Simulation summary

Within HSE, free-standing hexagonal BN monolayer with one N atom replaced by W (remark: such sites, shapes and spins missed their lab check) is found to have a minimum W–B distance for defect charge +1 of 1.97 angstrom, a Bader partial charge on the W atom, cell charge +1 of 0.44 e, a net spin polarization N_↑ − N_↓ in the 0 charge state of 3 μ_B, a minimum W–B distance for defect charge 0 of 2.13 angstrom, a Bader partial charge on the W atom, cell charge 0 of 0.28 e and a net spin polarization N_↑ − N_↓ in the -1 charge state of 2 μ_B.